Computed values

Task: estimate the PBEsol result for monoclinic TiO.
Answer: ρ 5.08 g cm⁻³, formation energy ΔEcp relative to the most competing phases 62 meV per atom and DOS at EF 0.36 per eV per atom
As measured, it has a density of 4.93 g/cm³ (α, monoclinic, theoretical density).

Q: What does r²SCAN+rVV10 give for TlIn3S3 (space group Pnnm)?
A: The ρ is 5.97 g cm⁻³, the formation energy ΔEcp relative to the most competing phases is -18 meV per atom and the cohesive energy (E_coh) is 3.42 eV/atom.

Q: What does HSE06 give for Li1 Mo2 Na1 O4 (space group C2/m, No. 12)?
A: The ρ is 6.08 g cm⁻³.

Task: estimate the r²SCAN result for B6 Ta1 V3 (space group Amm2, No. 38).
Answer: ρ 7.55 g cm⁻³, formation energy ΔEcp relative to the most competing phases 32 meV per atom and DOS at EF 0.39 per eV per atom

Task: estimate the r²SCAN result for Bi1 Sb4 Sn2 (space group R-3m, No. 166).
Answer: ρ 7.43 g cm⁻³, formation energy ΔEcp relative to the most competing phases 78 meV per atom, cohesive energy (E_coh) 2.65 eV/atom and DOS at EF 0.49 per eV per atom

Task: estimate the r²SCAN result for Ca1 Co2 Fe2 (space group I4/mmm, No. 139).
Answer: ρ 5.64 g cm⁻³, formation energy ΔEcp relative to the most competing phases 423 meV per atom, cohesive energy (E_coh) 3.92 eV/atom and DOS at EF 0.42 per eV per atom

Q: What does r²SCAN give for As3 Sb4 Sn1 (space group Pm, No. 6)?
A: The ρ is 6.16 g cm⁻³, the formation energy ΔEcp relative to the most competing phases is 18 meV per atom, the cohesive energy (E_coh) is 2.76 eV/atom and the DOS at EF is 0.21 per eV per atom.

Q: What does r²SCAN give for HgF2 (space group P42/mnm)?
A: The ρ is 7.90 g cm⁻³, the formation energy ΔEcp relative to the most competing phases is 49 meV per atom and the cohesive energy (E_coh) is 2.28 eV/atom.
When HgF2 (Fm-3m) is measured, the cohesive energy is 2.25 eV per atom (heats of formation).

Q: What does r²SCAN+rVV10 give for Ba3 Mo4 O12 (space group Im-3m, No. 229)?
A: The ρ is 6.51 g cm⁻³, the formation energy ΔEcp relative to the most competing phases is 39 meV per atom, the cohesive energy (E_coh) is 6.03 eV/atom and the DOS at EF is 0.14 per eV per atom.

Task: estimate the r²SCAN+U result for Cr1 O7 Ta1 Y2 (space group Imma, No. 74).
Answer: ρ 6.55 g cm⁻³ and formation energy ΔEcp relative to the most competing phases 49 meV per atom

Task: estimate the r²SCAN result for Y3Ga2Ge2 (space group Immm).
Answer: ρ 5.93 g cm⁻³, formation energy ΔEcp relative to the most competing phases 14 meV per atom, cohesive energy (E_coh) 4.56 eV/atom and DOS at EF 0.55 per eV per atom

Task: estimate the r²SCAN result for Ge3O3N2 (space group Cmc21).
Answer: ρ 4.42 g cm⁻³, formation energy ΔEcp relative to the most competing phases 67 meV per atom and cohesive energy (E_coh) 4.74 eV/atom